First-principles data

formula; space group; theory; remark; result
CaVF4 (calcium vanadium fluoride); C2/c, No. 15; r²SCAN+U; -; magnetic moment per atom 0.50 μB per atom
TeS7Cl2; Pnma, No. 62; r²SCAN+rVV10; -; "electron effective mass along c 1.8 m_e; m_e* along b 2.1 m_e; electron effective mass along a 4.8 m_e"
Tm6CoBi2 intermetallic; P-62m, No. 189; r²SCAN+rVV10; -; site-projected moment m(Co), neglecting 4f moments 1.14 Bohr magnetons
CaAgGe (calcium silver germanide); Imm2, No. 44; DFT-r2SCAN; -; "plasma frequency 3.13 eV; rms Fermi velocity ⟨v_F²⟩^(1/2) 5.16 ×10⁵ m/s; figure of merit ρ_0λ 29.8 ×10⁻¹⁶ Ω m²; lowest free-carrier plasma energy 2.95 eV; highest plasma frequency ω_p in any direction 3.34 eV; resistivity scaling figure of merit ρλ for the best axis 21.3 ×10⁻¹⁶ Ω m²"
ZrPtZnIn intermetallic; F-43m, No. 216; DFT-r2SCAN; -; "average Zr Bader charge 1.58 e; average Pt Bader charge -1.66 e; average Zn Bader charge -0.25 e; average In Bader charge 0.32 e"
C12H12N2O5S; P-1; r²SCAN + spin-orbit coupling; -; "energy separation of the spin-split valence bands 0.00 meV; k-linear spin-splitting coefficient of the valence band 0.00 eV Å; conduction-band spin splitting 0.00 meV; linear spin-splitting coefficient of the conduction band 0.00 eV Å"
Mg2Co5GeB2; P4/mbm, No. 127; DFT-r2SCAN; -; "abs(C_Q) for Ge 38.5 MHz; frequency of the uppermost Ge NQR line 6.42 MHz; principal EFG component V_zz at the B site 0.23 ×10²¹ V/m²; asymmetry parameter η of the B EFG tensor 0.96; abs(C_Q) for B 0.222 MHz; frequency of the uppermost B NQR line 0.127 MHz"
Ag2GeSeS2; Cmc21, No. 36; DFT-r2SCAN; -; "modulus of rigidity (G) 13.8 GPa; E-modulus 38.2 GPa; transverse contraction ratio 0.38; crystal density 5.07 g/cm^3; bulk modulus 54.3 GPa; universal anisotropy index A^U 0.14"
Tl2ThBr4Cl2; C2/m, No. 12; DFT-HSE06; -; "computed E_g (direct) 4.45 eV; computed electronic band gap E_g with SOC included 4.07 eV; computed minimum direct band gap with spin-orbit coupling 4.14 eV"
Sc3P2S; Immm, No. 71; DFT-r2SCAN; -; (ρλ)_max (worst transport axis) 20.7 ×10⁻¹⁶ Ω m²
dolomite calcium magnesium carbonate; R-3, No. 148; DFT-r2SCAN; -; "Bader volume averaged over Ca sites 11.9 Å^3; Bader volume averaged over Mg sites 4.7 Å^3; Bader volume averaged over C sites 3.0 Å^3; Bader volume averaged over O sites 14.0 Å^3"
V2RuGa; Immm; DFT-r2SCAN; metallic, and in good metals electrons carry most of the heat; "B/G ratio 1.98; speed of sound (longitudinal) 5.87 km s⁻¹; transverse speed of sound 3.22 km s⁻¹; Debye sound velocity v_D 3.59 km s⁻¹; Debye temperature (Θ_D) 449 K; theoretical minimum κ_L 1.2 W/(m K)"